Computed values

Calculations on p-type conduction in Lu2O2S in #164 with r2SCAN+SOC yield a (PF/τ)_max (300 K) of 14 ×10¹⁰ W/(m K² s), a (PF/τ)_max (600 K) of 31 ×10¹⁰ W/(m K² s) and a (PF/τ)_max (900 K) of 45 ×10¹⁰ W/(m K² s).
With DFT (r2SCAN), we obtain for PtIn6Si2O9 in Fm-3m (at 300 K) a median MFP of heat-carrying phonons of 27 nm, a median group velocity vg of the heat carriers of 2.7 km s⁻¹ and a τ_median of heat-conducting phonons of 8.2 ps.
With r2SCAN+rVV10, we obtain for chalcopyrite CdSnAs2 (at 600 K) a cubic anharmonic force as a percentage of the harmonic force at classical thermal displacements of 27, a 100 × τ_4ph⁻¹/τ_total⁻¹ for heat-carrying modes of 33 and a Wigner coherence term as a percentage of total κL of 4.
With HSE06+SOC, we obtain for conduction electrons in ZrMo2O8 in #12 a Seebeck coefficient S at T = 900 K and doping concentration 1e+18 cm⁻³ of -712 μV K⁻¹, a Seebeck coefficient S at T = 900 K and doping concentration 1e+19 cm⁻³ of -514 μV K⁻¹, a Seebeck coefficient S at T = 900 K and doping concentration 1e+20 cm⁻³ of -321 μV K⁻¹ and a Seebeck coefficient S at T = 900 K and doping concentration 1e+21 cm⁻³ of -152 μV K⁻¹.
With DFT (r2SCAN), we obtain for nowackiite (Cu6Zn3As4S12) a maximum polar-mode LO frequency ωLO of 382 1/cm.
Calculations on ordered Ba0.5Sr0.5Te0.5Se0.5 in #160 (at 600 K) with r2SCAN+rVV10 yield a median MFP of heat-carrying phonons of 13 nm, a median group velocity vg of the heat carriers of 1.8 km s⁻¹ and a τ_median of heat-conducting phonons of 6.5 ps.
With DFT (r2SCAN), we obtain for CrSbTe in #198 a square root of the per-axis mean-square displacement (MSD) of Cr at 298 K of 0.080 angstrom, a square root of the per-axis mean-square displacement (MSD) of Sb at 298 K of 0.083 angstrom and a square root of the per-axis mean-square displacement (MSD) of Te at 298 K of 0.081 angstrom.
Calculations on FePTe in #14 with r2SCAN+SOC (remark: The undoped crystal's own electrons and holes change the coefficient by 10 μV/K or more up to 10¹⁹ per cm³ at 900 K, and the second set's often at heavier doping and lower temperature too. Those values, of which some even have their sign reversed, hang on the gap, and on giving electrons and holes the same relaxation time. r2SCAN usually makes a gap too narrow) yield an intrinsic Seebeck coefficient along the direction of highest electrical conductivity at 600 K of -303 μV K⁻¹, an intrinsic Seebeck coefficient along the direction of highest electrical conductivity at 900 K of -403 μV K⁻¹, a thermoelectric power of the undoped crystal along its second-best conducting axis at 600 K of -518 μV K⁻¹, a thermoelectric power of the undoped crystal along its second-best conducting axis at 900 K of -154 μV K⁻¹, an intrinsic Seebeck coefficient along the least conductive principal axis at 600 K of -110 μV K⁻¹ and an intrinsic Seebeck coefficient along the least conductive principal axis at 900 K of -336 μV K⁻¹.